crystal & symmetry & theory & remark & E$_{f}$ [eV per atom] & measured \\
\hline
vanadium trichloride & R$\bar{3}$c & DFT (PBEsol) & - & -1.25 & VCl3 (R-3): formation enthalpy -134 kcal/mol, or -1.45 eV/atom (298 K) \\
TaAsO$_{5}$ & P4/nmm & DFT (LDA) & doubtful: it includes the strain energy of another functional's geometry & -2.34 & - \\
Rb2AuAgTe2 & C2/m & DFT (r2SCAN) & - & -0.76 & - \\
LiTi$_{2}$IO$_{6}$ & R3 & r²SCAN+rVV10 & - & -2.26 & - \\
Nb$_{2}$N$_{2}$SO & P$\bar{1}$ & hybrid DFT (HSE06) & - & -1.26 & - \\
Ga$_{4}$BSb$_{5}$ & Imm2 & hybrid DFT (HSE06) & - & -0.07 & - \\
AuInS$_{2}$ & P4$_{2}$/m & r²SCAN+rVV10 & doubtful: it includes the strain energy of another functional's geometry & -0.46 & - \\
Zr$_{3}$TiN$_{2}$ & Amm2 & DFT (r2SCAN) & - & -1.37 & - \\
Rb2TaSCl5 & I4mm & WC & doubtful: it includes the strain energy of another functional's geometry & -1.64 & - \\
BaZn$_{2}$GeSn & I4mm & DFT (r2SCAN) & - & -0.43 & - \\
Ba2LuAsO6 & Fm-3m & DFT (PBEsol) & - & -2.73 & - \\
AlB2AsPSb & Cm & DFT (r2SCAN) & - & -0.01 & - \\
MgZn$_{7}$S$_{7}$Se & P3m1 & rMS-RPBEl & doubtful: it includes the strain energy of another functional's geometry & -0.75 & - \\
VMo$_{7}$ & P4/mmm & SevenNet-0 (machine-learned potential) & - & -0.03 & - \\
TiCuAl & P6$_{3}$/mmc & vdW-DF3-opt1 & - & -0.32 & - \\
W2Mo2Se7S & P1 & PET-OMat-S+D3(BJ) (machine-learned potential) & - & -0.66 & - \\
NaNO2 & C2 & hybrid DFT (HSE06) & doubtful: it relaxed to a cell whose proportions differ from the given one's by over 8% & -0.84 & NaNO2 (rhombic, Imm2): formation enthalpy -359 kJ/mol (298 K) \\
HfCo$_{2}$In & Fm$\bar{3}$m & optB86b-vdW & - & -0.32 & - \\
Ba$_{2}$Ag$_{3}$Ga & Pmm2 & DFT (LDA) & doubtful: it includes the strain energy of another functional's geometry & -0.25 & - \\
CsRbMg$_{2}$P$_{2}$ & P4mm & PET-MAD-S 1.6 (machine-learned potential) & - & -0.79 & - \\
Au$_{6}$LiAg & Cmmm & DFT (r2SCAN) & - & -0.20 & - \\
In$_{2}$Ga$_{2}$AsSb$_{3}$ & Pmm2 & PET-OMat-S (machine-learned potential) & - & -0.14 & - \\
LaPdSiN & P4/nmm & DFT (PBEsol) & - & -1.23 & - \\
La$_{3}$ScS$_{4}$ & Cmmm & DFT (PBEsol) & - & -2.14 & - \\